{"compound": "dissociation of adsorbed PtO(CH2CHCH2) into adsorbed Pt(CH2CHCH2) and O on Pt(111)", "method": "RPBE//rev-vdW-DF2", "activation barrier from the adsorbed reactant [eV]": 0.02}
{"compound": "adsorbed Al(CH3)Cl → adsorbed Al(CH3) + adsorbed Cl on η2-CuAl(001) with Al/Cu termination, lattice axes labelled so that b < c < a", "method": "rev-vdW-DF2", "remark": "this method missed its lab check", "activation barrier from the adsorbed reactant [eV]": 0.53}